Task: estimate the LAK result for MgYCoCu3 (R3m).
Answer: calculated band gap Eg 0.00 eV

Q: What does DFT-HSE06 give for the MoZr2HfC4(010) surface (C2/m, no. 12) (6.4 Å slab)?
A: The calculated band gap Eg is 0.00 eV.

Q: What does DFT-r2SCAN give for the RhWTi2(110) surface (P4/mmm, no. 123) (4.4 Å slab)?
A: The calculated band gap Eg is 0.00 eV.

Task: estimate the DFT-HSE06 result for FeSc5 (C2/m, no. 12).
Answer: calculated band gap Eg 0.00 eV

Q: What does DFT-HSE06 give for the (100) surface of Mg6AgAl (I4/mmm) (8.9 Å film)?
A: The calculated band gap Eg is 0.00 eV.

Q: What does vdW-DF3-opt2 give for rock-salt AlN?
A: The calculated band gap Eg is 4.39 eV.
Experimentally, AlN (wurtzite, P63mc) has a band gap of 6.0 eV (300 K).

Task: estimate the r2SCAN+rVV10 result for NiRu2Ti (P4/mmm, no. 123).
Answer: calculated band gap Eg 0.00 eV

Task: estimate the HSE06+D3(BJ) result for a freestanding sheet of Sb6S2Se2Te5 (C2/m, no. 12) (layer count 1).
Answer: calculated band gap Eg 1.00 eV

Task: estimate the DFT-PBEsol result for the (11-20) surface of Sc2SbTe (R3m) (4.0 Å film).
Answer: calculated band gap Eg 0.00 eV

Q: What does r2SCAN-L give for Pd5NbMg4 (P4/mmm, no. 123)?
A: The calculated band gap Eg is 0.00 eV.

Q: What does DFT-r2SCAN give for Pb3CaGe2O8 (C2, no. 5)?
A: The calculated band gap Eg is 3.36 eV.

Task: estimate the HISS result for the AlGaAu2Ba(100) surface (P4/nmm, no. 129) (9.2 Å slab).
Answer: calculated band gap Eg 0.00 eV

Q: What does BEEF-vdW give for Al8Ag8CaSr3 (I4mm, no. 107)?
A: The calculated band gap Eg is 0.00 eV.

Q: What does DFT-r2SCAN give for CuZnRh2Ti2 (C2/m, no. 12)?
A: The calculated band gap Eg is 0.00 eV.

Q: What does DFT-HSE06 give for the (010) surface of HgZn3STe3 (Amm2) (17.0 Å film)?
A: The calculated band gap Eg is 1.00 eV.

Task: estimate the HSE12s result for the NiCaSi3(100) surface (I4mm, no. 107) (8.1 Å slab).
Answer: calculated band gap Eg 0.00 eV

Q: What does DFT-HSE06 give for AlPt2MgBa (I-4m2, no. 119)?
A: The calculated band gap Eg is 0.00 eV.

Task: estimate the DFT-HSE06 result for CuPd3 (P63/mmc, no. 194).
Answer: calculated band gap Eg 0.00 eV

Task: estimate the DFT-HSE06 result for Os3ZrB2 (P6/mmm, no. 191).
Answer: calculated band gap Eg 0.00 eV

Q: What does r2SCAN+SOC give for Au3RhHf2 (P4mm, no. 99)?
A: The calculated band gap Eg is 0.00 eV.

Q: What does DFT-HSE06 give for the Al5PdY3(10-10) surface (P-62m, no. 189) (6.0 Å slab)?
A: The calculated band gap Eg is 0.00 eV.

Q: What does DFT-PBEsol give for the (100) surface of TaRh2Al (I4/mmm) (8.1 Å film)?
A: The calculated band gap Eg is 0.00 eV.

Q: What does HISS give for the PdRhBaSb2(100) surface (P4/nmm, no. 129) (7.0 Å slab)?
A: The calculated band gap Eg is 0.00 eV.

Q: What does BEEF-vdW give for a sheet of TaSn3SSe7 (Pm) (1 layer)?
A: The calculated band gap Eg is 0.00 eV.